Computed values

At the r2SCAN meta-GGA level, monoclinic GaTl2F8 in C2/m shows a volume of 13 Å³ per atom.

According to r2SCAN meta-GGA, CaPt2Al3 in P6/mmm has a volume of 18 Å³ per atom.

According to r2SCAN meta-GGA, orthorhombic Zr3HfN in Pmn2_1 has a volume of 19 Å³ per atom.

At the r2SCAN+rVV10 level, monoclinic NpY2Rb2S6 in C2/m shows a volume of 29 Å³ per atom.

According to r2SCAN meta-GGA, tetragonal OsCsO4 in I4_1/a has a volume of 22 Å³ per atom.

At the r2SCAN meta-GGA level, Ba4InSn in C2/c shows a volume of 50 Å³ per atom.

According to r2SCAN meta-GGA, orthorhombic InPbCsF6 in Imma has a volume of 20 Å³ per atom.

At the r2SCAN+rVV10 level, triclinic YLi2CsI6 in P1 shows a volume of 42 Å³ per atom.